crystal; space group; case; method; result; experimental value
AuIn₂; I4/mcm; -; r2SCAN; "lattice parameter along the a axis 6.847 Å; c 5.680 Å; crystal density 10.64 g/cm³; average distance from each atom to its closest neighbor 2.918 Å; average distance from Au to its 10 nearest neighbors 2.933 Å"; AuIn2 (Fm-3m): density = 10.3 g/cm³
Fr₅AuBr₄; Fmmm; selenium incorporated on the bromine sublattice (Se_Br) (site 2 of 2), 1/12 substitution; HSE06; "lattice parameter along the a axis 7.521 Å; cell length b 7.520 Å; c 37.56 Å; average bond length at the dopant site (6 nearest neighbors) 3.785 Å; change in cell volume per atom 0.446 %"; -
zinc-blende GaP; F-43m; Cu substituting for Ga, 1 in 27; r2SCAN; "lattice parameter along the a axis 5.442 Å; average bond length at the dopant site (4 nearest neighbors) 2.284 Å; change in cell volume per atom -0.567 %"; -
Ag2IrF6; P-31m; Hg substituting for Ag, 1 in 6; r2SCAN; "lattice parameter along the a axis 5.561 Å; c 4.861 Å; average bond length at the dopant site (6 nearest neighbors) 2.340 Å; change in cell volume per atom -1.589 %"; -
Sc3NiAu2; P31m; -; r2SCAN; "lattice parameter along the a axis 8.107 Å; c 11.55 Å"; -
Cd₇SSe₂Te₄; Cm; mercury incorporated on the cadmium sublattice (Hg_Cd) (site 4 of 7), 1/14 substitution; r2SCAN; "lattice parameter along the a axis 32.10 Å; cell length b 4.489 Å; c 6.309 Å; average bond length at the dopant site (4 nearest neighbors) 2.711 Å; change in cell volume per atom 0.200 %"; -
Mg₃ZnSi₂O₈; P-3m1; germanium incorporated on the silicon sublattice (Ge_Si), 1/6 substitution; r2SCAN; "lattice parameter along the a axis 5.939 Å; c 4.807 Å; average bond length at the dopant site (4 nearest neighbors) 1.771 Å; change in cell volume per atom 0.873 %"; -
BaMgAl; P4/nmm; -; r2SCAN; "lattice parameter along the a axis 4.883 Å; c 8.176 Å; crystal density 3.213 g/cm³; average distance from each atom to its closest neighbor 3.162 Å; average distance from Al to its 4 nearest neighbors 2.930 Å"; -
Ti₃Mo₂Ni; P4/mmm; hafnium incorporated on the molybdenum sublattice (Hf_Mo), 1/8 substitution; r2SCAN; "lattice parameter along the a axis 3.145 Å; c 9.247 Å; average bond length at the dopant site (14 nearest neighbors) 2.943 Å; change in cell volume per atom 1.943 %"; -
Pd₃As₂; Ibam; -; r2SCAN; "lattice parameter along the a axis 6.319 Å; cell length b 10.27 Å; c 5.153 Å; crystal density 9.317 g/cm³; average distance from each atom to its closest neighbor 2.470 Å; minimum atomic pair distance r_min 2.458 Å"; -
Fe₂B; I4/mcm; ruthenium incorporated on the iron sublattice (Ru_Fe), 1/16 substitution; PBEsol; "lattice parameter along the a axis 5.014 Å; c 4.180 Å; average bond length at the dopant site (15 nearest neighbors) 2.494 Å; change in cell volume per atom 1.772 %"; -
RbNaTlBi; R3m; -; r2SCAN; "lattice parameter along the a axis 5.308 Å; c 19.20 Å; crystal density 5.548 g/cm³; average distance from each atom to its closest neighbor 3.335 Å; minimum atomic pair distance r_min 3.074 Å"; -
rock salt GaN; Fm-3m; aluminum incorporated on the gallium sublattice (Al_Ga), doped with 3.7% aluminum; HSE06; "lattice parameter along the a axis 4.203 Å; average bond length at the dopant site (6 nearest neighbors) 2.066 Å; change in cell volume per atom -0.431 %"; -
KRhTe₂; P-3m1; cobalt incorporated on the rhodium sublattice (Co_Rh), 1/9 substitution; r2SCAN; "lattice parameter along the a axis 4.083 Å; c 7.776 Å; average bond length at the dopant site (6 nearest neighbors) 2.635 Å; change in cell volume per atom -0.671 %"; -
alpha-NiS; P63/mmc; P substituting for S, under -1.5% of biaxial strain in the (0001) plane, 8.33% P; PBEsol; "lattice parameter along the a axis 3.355 Å; c 5.148 Å; average bond length at the dopant site (6 nearest neighbors) 2.265 Å; change in cell volume per atom -0.131 %"; -
InGaNSb; Pmn2₁; oxygen incorporated on the nitrogen sublattice (O_N), 1/8 substitution; r2SCAN; "lattice parameter along the a axis 3.895 Å; cell length b 6.820 Å; c 6.444 Å; mean nearest-neighbor distance d_NN of the dopant site 1.927 Å; change in cell volume per atom 0.889 %"; -
hexagonal Y₃Ge₅; P-62c; calcium incorporated on the yttrium sublattice (Ca_Y), 1/12 substitution; r2SCAN; "lattice parameter along the a axis 6.912 Å; c 8.354 Å; average bond length at the dopant site (10 nearest neighbors) 3.152 Å; change in cell volume per atom 0.502 %"; -
NbS; P-3m1; Bi substituting for Nb, 1 in 18; r2SCAN; "lattice parameter along the a axis 3.342 Å; c 6.696 Å; average bond length at the dopant site (6 nearest neighbors) 2.758 Å; change in cell volume per atom 3.757 %"; -
CuCr₄AlSe₈; F-43m; iodine incorporated on the selenium sublattice (I_Se) (next to 3 Cr and 1 Cu), doped with 6.25% iodine; r2SCAN; "lattice parameter along the a axis 10.56 Å; average bond length at the dopant site (4 nearest neighbors) 2.730 Å; change in cell volume per atom 2.234 %"; -
Pb₃SnO₆; R-3; -; HSE06; "lattice parameter along the a axis 5.904 Å; c 14.19 Å; crystal density 9.721 g/cm³; average distance from each atom to its closest neighbor 2.176 Å; minimum atomic pair distance r_min 2.068 Å"; -
PdAu₄In; C2/m; -; r2SCAN; "lattice parameter along the a axis 9.431 Å; cell length b 4.156 Å; c 5.757 Å; crystal density 15.93 g/cm³; average distance from each atom to its closest neighbor 2.847 Å; angle between the a and c axes of the conventional cell 111.2 deg"; -
Zr₂Pt₃NiSi₄; P-4m2; -; r2SCAN; "lattice parameter along the a axis 3.835 Å; c 10.59 Å"; -
Rh₅CoAl₄; P4/mmm; -; PBEsol; "lattice parameter along the a axis 2.950 Å; c 14.92 Å; crystal density 8.713 g/cm³; average distance from each atom to its closest neighbor 2.547 Å; minimum atomic pair distance r_min 2.528 Å"; -
Cs₂Te₃; Immm; -; HSE06; "lattice parameter along the a axis 4.422 Å; cell length b 8.932 Å; c 11.20 Å"; -
YIn₆GaN₈; P-42m; mercury incorporated on the indium sublattice (Hg_In) (site 3 of 3), 1/12 substitution; r2SCAN; "lattice parameter along the a axis 5.017 Å; c 9.786 Å; average bond length at the dopant site (4 nearest neighbors) 2.277 Å; change in cell volume per atom 0.572 %"; -
Cu₂HgSnS₂Te₂; Fmm2; indium incorporated on the mercury sublattice (In_Hg), 1/4 substitution; r2SCAN; "lattice parameter along the a axis 8.506 Å; cell length b 8.364 Å; c 11.60 Å; average bond length at the dopant site (4 nearest neighbors) 2.665 Å; change in cell volume per atom 0.641 %"; -
Sc₄GeN₃; P6₃/mmc; tin incorporated on the germanium sublattice (Sn_Ge), doped with 25% tin; r2SCAN; "lattice parameter along the a axis 3.219 Å; c 24.10 Å; average bond length at the dopant site (12 nearest neighbors) 3.148 Å; change in cell volume per atom 1.400 %"; -
RbVN₂; Fd-3m; -; r2SCAN; lattice parameter along the a axis 8.242 Å; -
W₇Mo; P-4m2; manganese incorporated on the tungsten sublattice (Mn_W) (site 3 of 3), doped with 7.14% manganese; PBEsol; "lattice parameter along the a axis 5.002 Å; c 4.978 Å; average bond length at the dopant site (12 nearest neighbors) 2.760 Å; change in cell volume per atom -2.077 %"; -
In₃GaAlSb₅; Imm2; -; HSE06; "lattice parameter along the a axis 4.516 Å; cell length b 4.516 Å; c 31.96 Å; crystal density 5.349 g/cm³; average distance from each atom to its closest neighbor 2.743 Å; minimum atomic pair distance r_min 2.696 Å"; -
Ga5As3Se3; Pmm2; Sn substituting for Ga (next to 3 As and 1 Se), 1 in 30; r2SCAN; "lattice parameter along the a axis 3.976 Å; cell length b 11.89 Å; c 5.672 Å; average bond length at the dopant site (4 nearest neighbors) 2.608 Å; change in cell volume per atom 1.360 %"; -
RbSbTe2; R-3m; Br substituting for Te, 1 in 14; r2SCAN; "lattice parameter along the a axis 4.594 Å; c 25.24 Å; average bond length at the dopant site (3 nearest neighbors) 3.350 Å; change in cell volume per atom 1.887 %"; -